Calculated properties

ωB97M(2) with measured sublimation enthalpies run on net ALD reaction MoI₄(g) + 4/3 NH₃(g) → Mo(s) + 4 HI(g) + 2/3 N₂(g) (remark: the same calculation in ωB97M-V missed its lab check) finished: 298 K reaction enthalpy = 1.05 eV
ωB97M(2) with measured sublimation enthalpies run on reaction Ru(CH3)Cp(CO)2(g) + 3 HCHO(g) → Ru(s) + 3 C2H2(g) + 5 CO(g) + 4 H2(g) (remark: the same calculation in ωB97M-V missed its lab check) finished: 298 K reaction enthalpy = 7.46 eV